Computed values

Formula; Case; Method; Remark; Result
single gas-phase pair of neutral Rh and Pd atoms; lowest electronic state found, relative to the separate atoms; scalar-relativistic LDA; not checked against measurements; "interaction energy (0.8 Å apart) 554.4 eV; interaction energy (0.9 Å apart) 326.4 eV; interaction energy (1 Å apart) 198.0 eV; interaction energy (1.1 Å apart) 122.8 eV; interaction energy (1.2 Å apart) 76.80 eV; interaction energy (1.3 Å apart) 47.02 eV"
single gas-phase pair of neutral K and Y atoms; lowest electronic state found, relative to the separate atoms; scalar-relativistic CCSD(T); not checked against measurements; "interaction energy (0.9 Å apart) 211.6 eV; interaction energy (1 Å apart) 140.8 eV; interaction energy (1.1 Å apart) 96.83 eV; interaction energy (1.2 Å apart) 67.41 eV; interaction energy (1.3 Å apart) 47.61 eV; interaction energy (1.4 Å apart) 34.05 eV"